{"formula": "bare Mo(110) versus methylated amorphous SiO2 (a model of SiOCH), with 2.8 Si-CH3 and 1.4 OH per nm²", "case": "initial uptake of bis(tert-butylimido)bis(dimethylamido)molybdenum with no inhibitor, precursor at 10 Pa", "xc": "transition-state theory on rev-vdW-DF2//r2SCAN+rVV10 (no better than guessing on published processes)", "remark": "this method missed its lab check on sticking probabilities; first steps on ideal surfaces, not a film's selectivity; one patch of a glass that a learned potential made; the slab may have a lower form; this approach missed its lab check on selectivity; uptake on Mo(110) may be too high", "log10 of the uptake rate on Mo(110) over that on SiOCH (150 °C)": 0.0, "log10 of the uptake rate on Mo(110) over that on SiOCH (250 °C)": 0.7, "log10 of the uptake rate on Mo(110) over that on SiOCH (350 °C)": 1.7}